DFT results

compound  symmetry  system  functional  remark  result
rhombohedral barium titanate  -  Ru<sub>i</sub> center  r²SCAN with HSE06 band edges  further charges may be stable  trap level E<sub>t</sub> − E<sub>v</sub> (+1/0) 3.05 eV; trap depth E<sub>c</sub> − E<sub>t</sub> (+1/0) 0.91 eV
vanadium tetrafluoride (VF<sub>4</sub>)  Pmna  -  r²SCAN+U+rVV10  -  V–F nearest-neighbor distance 1.73 Å
chalcopyrite cadmium tin arsenide  -  dilute Si solute  r²SCAN+rVV10  it replaces Sn  solution energy at the solubility limit 0.14 eV; volume change -17.9 Å³ per solute atom
Cd<sub>8</sub>Te<sub>7</sub>Se  F-43m  V<sub>Te</sub> center, Wyckoff site 4a, (x, y, z) = (0, 0, 0), atomic chemical potentials minimizing the defect formation energy  r²SCAN+rVV10 with HSE06 band edges  further charges may be stable  defect formation energy E^f for a mid-gap Fermi level 1.49 eV
barium rhodium boride (BaRhB)  P4/nmm  -  r²SCAN+rVV10  -  atomic volume 24.5 A^3/atom
Ta<sub>2</sub>FePtSn<sub>2</sub> intermetallic  I-42d  V<sub>Fe</sub> center, at the defect's most favorable μ limit  r²SCAN with HSE06 band edges  further charges may be stable  charge-state +2 formation energy (E<sub>F</sub> at the VB maximum) 1.39 eV; charge-state +1 formation energy (E<sub>F</sub> at the VB maximum) 2.44 eV; charge-state 0 formation energy (E<sub>F</sub> at the VB maximum) 3.56 eV; charge-state -1 formation energy (E<sub>F</sub> at the VB maximum) 4.79 eV
In<sub>3</sub>AsSe<sub>6</sub>  P-1  V<sub>In</sub> center, Wyckoff 2i, x = 0.24, y = 0.68, z = 0.28, growth conditions giving the defect its lowest formation energy  r²SCAN+rVV10 with HSE06 band edges  further charges may be stable  charge-state +1 formation energy (E<sub>F</sub> at the VB maximum) 0.47 eV; charge-state -1 formation energy (E<sub>F</sub> at the VB maximum) 1.11 eV; charge-state -3 formation energy (E<sub>F</sub> at the VB maximum) 3.22 eV
Ag<sub>2</sub>Au<sub>3</sub>Ga<sub>2</sub> intermetallic  C2/m  (31-1)-oriented surface, AuGa-terminated, with Ag beneath  r2SCAN  -  outward relaxation of surface Au atoms relative to the slab center -0.13 Å; outward relaxation of surface Ga atoms relative to the slab center 0.04 Å